Calculated properties

We ran rev-vdW-DF2 on HOF (P2_12_12_1) and found that its computed band gap is 3.14 eV. We ran PBEsol on NbRuCo4 (F-43m) and found that its elastic constant C44 is 114.2 GPa, its largest spin moment on one atom is 1.342 μB, its magnetocrystalline anisotropy (positive for an easy axis) is 0.000 meV/atom, its magnetocrystalline anisotropy per volume (positive for an easy axis) is 0.000 MJ/m³, its orbital moment of the most magnetic element is 0.066 μB and its Poisson's ratio (Hill average) is 0.303. We ran MS1 on MoCo2Ni (P4/mmm) and found that its volume is 11.3 Å³/atom. We ran r2SCAN on CaAu4P2 (R-3m) and found that its reflectance at 589 nm is 49.52 %, its refractive index at 589 nm is 3.311, its extinction coefficient at 589 nm is 2.766, its refractive index at 193 nm is 1.609 and its extinction coefficient at 193 nm is 1.803.